Zn$_{4}$HgSTe$_{4}$ (space group R3m, #160); PBEsol; energy of formation -0.37 eV/atom
ZrGe$_{3}$Si$_{2}$N$_{8}$ (space group R$\bar{3}$m, #166); RPA@r2SCAN; energy of formation -0.42 eV/atom
GaAl$_{3}$PSb$_{3}$ (space group Pm, #6); r2SCAN; energy of formation -0.31 eV/atom
YZrN2 (space group R-3m); HSE06 (remark: doubtful: it includes the strain energy of another functional's geometry); energy of formation -1.87 eV/atom
HgCd$_{2}$S$_{2}$Se (space group I$\bar{4}$m2, #119); LDA; energy of formation -0.47 eV/atom
VSiC$_{2}$ (space group Pmn2$_{1}$, #31); LDA (remark: doubtful: it includes the strain energy of another functional's geometry); energy of formation 0.13 eV/atom
magnesium cadmium mercury sulfide MgCdHgS$_{3}$ (space group Cm, #8); PET-OMAD-S (machine-learned potential); energy of formation -0.74 eV/atom
MgZn7S5Se3 (space group P3m1); r2SCAN+rVV10; energy of formation -1.01 eV/atom
Zn3CdAl4As4O4 (space group P1); PBEsol; energy of formation -0.97 eV/atom
MgCdGe$_{2}$As$_{4}$ (space group I$\bar{4}$, #82); r2SCAN; energy of formation -0.26 eV/atom
Au2CaSnS3Te (space group Cm); WC; energy of formation -0.51 eV/atom
PtTa$_{2}$S$_{3}$Se$_{3}$ (space group P3m1, #156); r2SCAN+rVV10; energy of formation -0.86 eV/atom